DFT results

Crystal  Symmetry  Case  Method  Remark  Result
(001) HfTe2Cl2 surface  C2/m, #12  film 12.9 angstroms in thickness  hybrid DFT (HSE06)  -  CBM depth below vacuum 4.48 eV
Sc6As5Te  C2/m, #12  Ga_Sc (site 2 of 2), substituted fraction x = 1/18  hybrid DFT (HSE06)  -  density of states within about 0.4 eV of the Fermi energy 0.188 states/eV per atom
Hf3S3Se2Te  Cm, #8  nanosheet, 1-layer  HSE06+D3  -  CBM depth below vacuum 4.76 eV
TiCu8  I4/mmm  (110) surface, 10.9 Å film  hybrid DFT (HSE06)  -  density of states within about 0.2 eV of the Fermi energy 0.505 states/eV per atom
(100) Pd2CuIn surface  I4/mmm, #139  film 4.1 angstroms in thickness  DFT-PBEsol  doubtful  density of states within about 0.2 eV of the Fermi energy 0.400 states/eV per atom
PtTeCl2  P-1, #2  nanosheet, 1-layer  DFT (r2SCAN)  doubtful: it includes the strain energy of another functional's geometry  enthalpy of formation -0.58 eV atom⁻¹
ordered AgBr0.75I0.25  I-42m, #121  neutral V_Br (site 2 of 2), supercell of 32 atoms  revTPSS  doubtful: the moment doesn't fit the electron count, so bands are partly filled on this k-mesh  total spin moment m_s of the cell 0.782 Bohr magnetons; largest local magnetic moment (spin contribution) 0.051 Bohr magnetons
Zn4Cd2SnO8  I4/mmm, #139  -  SevenNet-l3i5 (machine-learned potential)  doubtful: the cell and its end members may not have kept one structure  mixing enthalpy with respect to Fm-3m Cd6SnO8 and Fm-3m Zn6SnO8 66.06 meV atom⁻¹
AlB7P6As2  P3m1, #156  neutral V_P (site 3 of 6), 48-atom supercell, elemental reference states  PET-OMAD-S (machine-learned potential)  -  defect formation enthalpy ΔH_f 5.78 eV
MnNi3  I4/mmm  (100) surface, 5.2 Å film  PBEsol+DMFT  not the ground state  largest local d moment surviving at long times in the paramagnet 3.866 Bohr magnetons; largest instantaneous d-electron local moment 3.956 Bohr magnetons
(010) ordered CdS0.25Se0.75 surface  C2/m, #12  film 9.8 angstroms in thickness  DFT (LDA)  -  work function φ 5.21 eV
Pd2Ag2Zn  I4/mmm  -  DFT-PBEsol  -  Debye temperature Θ_D from the average sound velocity 286.2 K